Simulation summary

Fe5Ir (space group Cmmm), (111) surface by r2SCAN meta-GGA → work function 4.07 eV
BiLuO<sub>4</sub> (space group P2/c) by HSE06 hybrid DFT → computed band gap 2.01 eV
Fe3Pd13 (space group P4/mmm), (114) surface by r2SCAN meta-GGA → work function 4.97 eV
N<sub>2</sub>NbTi (space group Pmmn), neutral nitrogen vacancy, N-rich growth conditions by r2SCAN meta-GGA → defect formation energy 2.93 eV
BaS<sub>5</sub>Sn<sub>2</sub> (space group Pccn) by HSE06 hybrid DFT → computed least direct gap 2.58 eV, computed band gap with spin-orbit coupling 2.52 eV; vs experiment: BaS5Sn2 (orthorhombic): band gap 2.35 eV (single crystal, approximate value)
C<sub>3</sub>Ga<sub>4</sub> (space group R-3m) by the study of doping limits (r²SCAN, against HSE06's band edges) → n-type doping limit below the conduction-band bottom 0.40 eV, p-type doping limit above the valence-band top 0.08 eV
Ag<sub>8</sub>Cd<sub>4</sub>MnS<sub>4</sub>Se<sub>12</sub>Sn<sub>3</sub> (space group Cm) by r²SCAN+rVV10 → largest atomic moment 3.59 μB, magnetisation 0.04 T, size of the spin polarisation at Fermi level 96 %, lead of parallel spins over the best other order 23 meV per magnetic atom
GeNiO<sub>4</sub>Zn (space group P4<sub>1</sub>22), (1 1 0)-oriented surface by r2SCAN meta-GGA → surface energy 1.31 J/m2